| compound | space group | system | functional | remark | result |
|---|---|---|---|---|---|
| monoclinic ZrO2 | P21/c | Cl on O's site next to Hf on Zr's site, charge +1, on the O site with 3 Zr at 2.05 to 2.16 Å, atom: Hf with 6 O at 2.03 to 2.32 Å and 1 Cl at 2.42 Å, part of the defect | r²SCAN | - | net Bader charge on Hf in the ground state 2.59 e |
| rhenium | P6_3/mmc | unsupported nanowire of diameter 0.48 nm with its axis along [10-10], made, 6 atoms per repeat, 300 K, current along the wire | PBEsol on rescaled r2SCAN geometries | not checked against measurements; functionals differ widely on its moments | conductance in the ballistic limit 1.45 G₀; area-normalized ballistic conductance 0.614 ×10¹⁵ S/m²; specific ballistic conductance (G/A) divided by its bulk value 0.531; conductivity relative to bulk at the same constant relaxation time 0.167 |
| InGaAs2 | - | recoiling Ga atom, CuAu-ordered zinc blende structure, bonded to 4 As, 144-atom cell at 0 K, kicked along [-0.61 -1 0.69], 12° from pointing at a bonded neighbour, on a line that passes 0.5 Å from the As atom 2.4 Å ahead | r2SCAN molecular dynamics | - | maximum displacement of the primary knock-on atom after a recoil of 6.91 eV 0.89 Å; maximum displacement of the primary knock-on atom after a recoil of 8.29 eV 0.95 Å; maximum displacement of the primary knock-on atom after a recoil of 9.95 eV 1.02 Å; maximum displacement of the primary knock-on atom after a recoil of 11.9 eV 1.20 Å; maximum displacement of the primary knock-on atom after a recoil of 14.3 eV 1.50 Å; maximum displacement of the primary knock-on atom after a recoil of 15.7 eV 1.66 Å |
| gas-phase abstraction Ru(MeCp)2 + O → Ru(cyclo[C(CH2)CHCHCHCH])(MeCp) + OH | - | - | r2SCAN-D4//ωB97X-D3(BJ) | the same calculation in ωB97M-V missed its lab check on activation energies; a lower saddle may exist | ΔH‡(298 K) relative to separated reactants on the triplet surface -43.3 kJ/mol |
| gallium zinc oxide (amorphous, 2 Ga per 1 Zn) | - | O atom (bonded to 3 Ga; 3.62 Å from the defect) at an O vacancy with one H 3.4 Å away (charge +1; as H on metal; the missing O was bonded to 2 Ga and 1 Zn; the metals nearest to the vacant site are Ga at 1.7 Å, Ga at 2.0 Å, Zn at 2.1 Å, Ga at 3.3 Å and Zn at 3.4 Å) | r²SCAN | not checked against measurements; a learned potential made the glass; without the cell's charged background, about 0.2 eV higher per unit of positive charge; with the core hole its sign may differ | initial-state chemical shift of the O 1s binding energy from its mean in the defect-free film 0.09 eV; initial-state O 1s core-level binding energy shift relative to the same atom in the defect-free structure 0.21 eV |
| α-aluminium oxide | R-3c | substitutional Hg on the Al site, net spin 1 μB at charge +2 and 2 μB at charge +1 | HISS + one-dimensional multiphonon theory with HSE06 coupling | the carrier changes its orbital on the way; from an extrapolated curve; other routes probably dominate; depends on where the coupling is taken; such values missed their lab check badly, and real capture can be far faster | hole capture cross section by direct multiphonon emission at 300 K for the defect in charge state +1 2e-21 cm² |
| gallium zinc oxide (amorphous, 5 Ga per 1 Zn) | - | O atom (neighbours Ga at 1.83 Å (which has 4 O), Ga at 1.92 Å (5 O), Ga at 2.05 Å (5 O)), defect-free, quenched sample 6 | r²SCAN | not checked against measurements; a learned potential made the glass | initial-state chemical shift of the O 1s binding energy from its mean in the defect-free film -0.10 eV |
| Zn replacing Si near the interface of an amorphous SiO2 layer on amorphous InGaZnO4 | - | 1.0 Å into the amorphous SiO2 from interface 1, at a site bonded to 4 O | HSE | one site in one model; a metastable level; not converged with the cell's size; this method missed its lab check; includes rebonding | energy of the vertical -1 → -2 charge transition level measured from the valence band edge of amorphous InGaZnO4 2.92 eV; ionic relaxation energy in charge state -2 after a vertical transition from charge state -1 1.73 eV; configuration-coordinate difference ΔQ between the -1 and -2 charge states 10.0 amu^½ Å |
| O2 molecule at an interstitial site in amorphous InGaZnO with an In:Ga:Zn ratio of 4:2:3 | - | at a site beside a void where it rests at charge 0 as a triplet O2 molecule, with O bonded to Zn at 2.32 Å, Zn at 2.37 Å, and O bonded to Zn at 2.23 Å, Fermi level at the conduction band minimum, against O2 gas | HSE06 (relaxed in HSE06) | a learned potential made the glass; not checked against measurements, and a related check on crystals missed; without dispersion; one site in one model | E^f (q = -2) 0.40 eV |
| amorphous In-Ga-Zn oxide (In:Ga:Zn = 3:1:2) | - | Ga atom (bonded to 4 O; 3.07 Å from the defect) at an O vacancy holding two H (charge 0; as two H on metals; the missing O was bonded to 2 In, 1 Ga and 1 Zn; nearest metals In at 2.0 Å, In at 2.2 Å, Ga at 2.3 Å, Zn at 2.8 Å and Ga at 3.3 Å) | r²SCAN | not checked against measurements; a learned potential made the glass; includes a lasting rearrangement of the glass; with the core hole its sign may differ | initial-state chemical shift of the Ga 1s binding energy from its mean in the defect-free film 0.35 eV; initial-state Ga 1s core-level binding energy shift relative to the same atom in the defect-free structure -0.01 eV |
| reactant complex of the gas-phase insertion NbH3Cp2 + SiCl2 → NbH2(SiHCl2)Cp2 | - | singlet | ωB97X-D3(BJ) | - | S − S(separated reactants) at 298 K and 1 bar -165.9 J/(mol K); sum of Hirshfeld charges on the atoms of the first reactant 0.30 e |
| unmodified TiC (100) surface | - | ordered monolayer of the thiol C18H38S (R-SH → RS* + ½ H2, R = octadecyl) | BEEF-vdW on rev-vdW-DF2 geometries | this kind of calculation missed its lab check | grafting density σ with minimum energy per molecule (σ = 3.57, 4.29 or 5.36) 3.57 molecules/nm² |
| Pt | Fm-3m | free-standing 0.68 nm thick (111) film, 3 atomic layers, with 7.5 H atoms/nm² adsorbed in an ordered layer on the top face, 300 K, current along [1-21] | r2SCAN on rescaled PBEsol geometries | not checked against measurements | width-normalized ballistic conductance 13.2 G₀/nm; area-normalized ballistic conductance 1.49 ×10¹⁵ S/m²; specific ballistic conductance (G/A) divided by its bulk value 0.724; conductivity relative to bulk at the same constant relaxation time 0.651; ballistic conductance ratio G/G_clean (same crystallographic direction) 0.872 |
| Hf0.75Zr0.25O2 in the tetragonal P42/nmc structure with Gd replacing 12.5% of the cations, charge-balanced by vacancies on 3.12% of the O sites | - | stress-free, one quasi-random Hf21Zr7Gd4O62 cell | GGA-PBEsol | not checked against measurements; nearer to cubic than to tetragonal | shortest axis of the pseudocubic unit cell 5.113 Å; length of the middle pseudocubic axis 5.116 Å; maximum pseudocubic lattice parameter 5.119 Å |
| carbon | Fd-3m | defect pair of Sn at a substitutional site and Mg at a substitutional site, charge +1, spin 1/2, about Cs symmetry, nucleus: Mg with 9 C at 1.83 to 2.07 Å and 1 Sn at 2.26 Å, part of the defect, 3.71 Å from the atom with the most spin | r2SCAN on HSE06 geometries | the isotropic part lacks core polarization | ²⁵Mg isotropic hyperfine coupling constant 0.78 MHz; anisotropic ²⁵Mg hyperfine coupling constant b (A∥ = a + 2b) -1.18 MHz |
| elemental silver | Fm-3m | W diffusion by exchange with a vacancy, on Ag's site, paired with a vacancy of Ag | r²SCAN | not checked against measurements | migration barrier in all three dimensions 1.09 eV; highest transition-state energy among the impurity hops, referenced to the ground-state impurity–vacancy complex 1.09 eV; vacancy–solute binding energy, positive for attraction 0.02 eV |